{"formula": "As0.14Te0.74Se0.12 glass", "xc": "r2SCAN+rVV10", "remark": "a learned potential made the glass; this method failed its lab check; its conductivities tend to be low", "thermal conductivity (Allen-Feldman, 600 K) [W/(m K)]": 0.140}
{"formula": "amorphous Al75Mg25 oxynitride with 10% N", "xc": "r2SCAN+rVV10", "remark": "a learned potential made the glass; this method failed its lab check; its conductivities tend to be low", "thermal conductivity at 300 K from Allen-Feldman theory [W/(m K)]": 1.54, "300 K thermal diffusivity [mm²/s]": 0.619}